| Crystal | Space group | Method | Density [g/cm³] | Energy above competing phases [meV/atom] | States at Fermi level [per eV per atom] | measured |
|---|---|---|---|---|---|---|
| As2Te3 | #5 | rev-vdW-DF2 | 5.91 | 64 | 0.14 | As2Te3 (monoclinic, C2/m): density 6.25 g/cm³ |
| HoWB4 | #65 | PBE | 10.27 | 7 | 0.06 | - |